[DFT-r2SCAN] Pd₈Sb₂Te in C2/m, #12: palladium 4d occupation number per atom = 9.4, occupied Pd 4d band centre relative to EF = -3.02 eV, antimony 5s occupation number per atom = 1.5, occupied Sb 5s band centre relative to EF = -10.55 eV, antimony 5p occupation number per atom = 3.2, occupied Sb 5p band centre relative to EF = -4.62 eV
[DFT-r2SCAN] KAl(CO3)2 in R-3: V/N = 11.4 Å^3/atom
[DFT-r2SCAN] RbLi7Si2O8 in C2/m: C44 = 43.1 GPa, C55 = 37.2 GPa, C66 = 41.0 GPa, C15 = 9.0 GPa, C25 = 2.1 GPa, C35 = -7.2 GPa
[r2SCAN+rVV10] cesium nickel protactinium telluride (CsNiPaTe₃) in P2₁/m, #11: modulus of the nickel nuclear quadrupole coupling e²Qq/h = 18.9 MHz, maximum nickel nuclear quadrupole resonance (NQR) frequency = 9.93 MHz